We ran r2SCAN+rVV10 on a free-standing (100) film of 2 cation layers cut from polar orthorhombic (Pca21) ZrO2 (polar axis c, with 2 H2O taken up on each face per 26 Å² cell) (remark: not checked against measurements; sensitive to the arrangement of H; the k-mesh can miss a band edge) and found that its ionisation energy (mean of both faces) is 6.44 eV, its electron affinity (mean of both faces) is 1.66 eV and its calculated band gap (counting any surface states) is 4.8 eV. When a free-standing (101) film of 8 cation layers cut from monoclinic (P21/c) HfO2 (bare) is calculated with HSE06 on r2SCAN+rVV10 geometries (remark: not checked against measurements; the k-mesh can miss a band edge), the ionisation energy (mean of both faces) is 7.08 eV, the electron affinity (mean of both faces) is 1.58 eV and the calculated band gap (counting any surface states) is 5.5 eV. When a free-standing (010) slab of monoclinic (P21/c) Hf₀.₅Zr₀.₅O₂ with 6 cation layers (alternating Hf and Zr planes, 1 O adsorbed as peroxide on each surface per 27 Å² cell) is calculated with HSE06 on r2SCAN+rVV10 geometries (remark: this method missed its lab check; the k-mesh can miss a band edge), the ionisation energy (from the bulk band edge, mean of both faces) is 8.89 eV.